First-principles data

Within r2SCAN+rVV10 + transition-state theory with a kT/h prefactor, an N-Si2Ga dangling bond near the polar GaN/Si3N4 interfaces (1.1 Å into the amorphous Si3N4 from interface 1, the Ga face, (0001), of GaN against Si3N4, total charge 0, reaction: N-H + H′2 → N-H′ + HH′) (remark: one path at one site in one model; not checked against measurements) is found to have a base-10 logarithm of the zero-point-corrected forward rate in s⁻¹ at 125 °C of -24.0, a base-10 logarithm of the zero-point-corrected forward rate in s⁻¹ at 400 °C of -8.7, a zero-point-corrected log10 of the reverse reaction rate in s⁻¹ at 125 °C of -24.0 and a zero-point-corrected log10 of the reverse reaction rate in s⁻¹ at 400 °C of -8.7.

regular In-O bond near the a-Al2O3/a-In3GaZn2O8 interface (3.3 Å into the amorphous In3GaZn2O8 from interface 2, total charge 0, reaction: among the atoms of In-O + HF, a step that breaks Zn-O and O-H and forms Zn-O, Zn-O and O-H) was studied in r2SCAN + transition-state theory with a kT/h prefactor (remark: one path at one site in one model; a more direct path may be much lower; not checked against measurements), where its base-10 logarithm of the zero-point-corrected forward rate in s⁻¹ at 125 °C equals 0.3, its base-10 logarithm of the zero-point-corrected forward rate in s⁻¹ at 400 °C equals 5.7, its zero-point-corrected log10 of the reverse reaction rate in s⁻¹ at 125 °C equals -4.1 and its zero-point-corrected log10 of the reverse reaction rate in s⁻¹ at 400 °C equals 3.1.

a near-interface O vacancy in a-Al2O3/β-Ga2O3(-201) (6.0 Å into the β-Ga2O3 from interface 1, total charge +1, reaction: H in the O vacancy → the vacancy + H on a nearby anion) was studied in r2SCAN + transition-state theory with a kT/h prefactor (remark: one path at one site in one model; not checked against measurements), where its base-10 logarithm of the zero-point-corrected forward rate in s⁻¹ at 125 °C equals -9.2, its base-10 logarithm of the zero-point-corrected forward rate in s⁻¹ at 400 °C equals 0.0, its zero-point-corrected log10 of the reverse reaction rate in s⁻¹ at 125 °C equals 6.7 and its zero-point-corrected log10 of the reverse reaction rate in s⁻¹ at 400 °C equals 9.5.

an O vacancy near the interface of amorphous La2O3 on amorphous SiO2 (0.3 Å into the amorphous SiO2 from interface 1, total charge +1, reaction: H in the O vacancy → the vacancy + H on a nearby anion) was studied in HSE06 + transition-state theory with a kT/h prefactor (remark: one path at one site in one model; not checked against measurements), where its base-10 logarithm of the zero-point-corrected forward rate in s⁻¹ at 125 °C equals -9.9 and its base-10 logarithm of the zero-point-corrected forward rate in s⁻¹ at 400 °C equals -0.3.

Within HSE06 + transition-state theory with a kT/h prefactor, a regular Zn-O bond near the interface of amorphous Al2O3 on amorphous InGa3Zn2O8 (0.5 Å into the amorphous InGa3Zn2O8 from interface 2, total charge 0, reaction: among the atoms of Zn-O + H2O, a step that breaks O-Al, Al-O and O-H and forms In-O, O-Al and O-H) (remark: one path at one site in one model; a more direct path may be much lower; not checked against measurements) is found to have a base-10 logarithm of the zero-point-corrected forward rate in s⁻¹ at 125 °C of 7.4, a base-10 logarithm of the zero-point-corrected forward rate in s⁻¹ at 400 °C of 9.9, a zero-point-corrected log10 of the reverse reaction rate in s⁻¹ at 125 °C of 10.6 and a zero-point-corrected log10 of the reverse reaction rate in s⁻¹ at 400 °C of 11.8.

near-interface oxygen vacancy in a-ZrO2/a-Al2O3 (5.4 Å into the amorphous ZrO2 from interface 1, total charge +1, reaction: H in the O vacancy → the vacancy + H on a nearby anion) was studied in r2SCAN + transition-state theory with a kT/h prefactor (remark: one path at one site in one model; not checked against measurements), where its base-10 logarithm of the zero-point-corrected forward rate in s⁻¹ at 125 °C equals -12.7 and its base-10 logarithm of the zero-point-corrected forward rate in s⁻¹ at 400 °C equals -2.0.

a regular Al-O bond near the interface of Al2O3 on Al0.25Ga0.75N(0001) (1.6 Å into the amorphous Al2O3 from interface 1, the Ga face, (0001), of Al0.25Ga0.75N against Al2O3, total charge 0, reaction: among the atoms of Al-O + HF, a step that breaks O-Al, Al-F, O-H and Al-F and forms O-H, O-Al, Al-F and Al-F) was studied in RPBE + transition-state theory with a kT/h prefactor (remark: one path at one site in one model; a more direct path may be much lower; not checked against measurements), where its base-10 logarithm of the zero-point-corrected forward rate in s⁻¹ at 125 °C equals -17.4, its base-10 logarithm of the zero-point-corrected forward rate in s⁻¹ at 400 °C equals -4.8, its zero-point-corrected log10 of the reverse reaction rate in s⁻¹ at 125 °C equals 11.0 and its zero-point-corrected log10 of the reverse reaction rate in s⁻¹ at 400 °C equals 12.0.

Within HSE06 + transition-state theory with a kT/h prefactor, an N dangling bond bonded to three Ga in the Al2O3/GaN(0001) interfacial region (1.0 Å into the GaN from interface 2, the N face, (000-1), of GaN against Al2O3, total charge +1, reaction: among the atoms of N-H + H on an anion, a step that breaks N-H, O-H, Al-O, Al-O and Al-O and forms N-H, O-Al and O-H) (remark: one path at one site in one model; a more direct path may be much lower; more than one step, with one saddle converged; the reactants have a lower arrangement; not checked against measurements) is found to have a base-10 logarithm of the zero-point-corrected forward rate in s⁻¹ at 125 °C of 3.8 and a base-10 logarithm of the zero-point-corrected forward rate in s⁻¹ at 400 °C of 7.8.